{"formula": "a-SiO2 (4.1 OH/nm²)", "case": "band of the Si-O stretch of O bonded to C and Si (mixed with the C-C stretch of CH3 bonded to C; one mode per cell) at the reacting site after the step O-H* + SiMe3(OEt) → O-SiMe2(OEt)* + CH4, lateral cell size 1.5 nm²", "xc": "r²SCAN+rVV10", "remark": "one small patch, and a learned potential made the glass; the product may have lower forms", "d_avg of the bonds involved in the stretching mode [Å]": 1.663, "Cartesian force constant of the bonded pair projected onto the bond axis [eV/Å²]": 20.8, "contrib. of named motion to band [%]": 29}
{"formula": "H-terminated Si(100)-(2×1) (one H per dimer atom)", "case": "band of the symmetric C-H stretch of CH3 bonded to C (6 modes per cell) at the reacting site after the step Si-H* + Hf(NEt2)4 → Si-Hf(NEt2)3* + HNEt2, lateral cell size 1.2 nm²", "xc": "PBEsol", "remark": "the product may have lower forms", "d_avg of the bonds involved in the stretching mode [Å]": 1.104}